DFT results

formula & system & functional & remark & solution energy per atom at the most stable site relative to F2 gas [eV] \\
\hline
single F atom inserted into amorphous Ti35Si22N43 & in one cell, at the most stable site, with nearby atoms Ti 2.01, Ti 2.02, Si 2.32 Å away, without zero-point energy & PBEsol on rescaled r²SCAN geometries & not checked against measurements; the glass itself settled at a site, which makes this unsure; a learned potential made the glass & -4.01 \\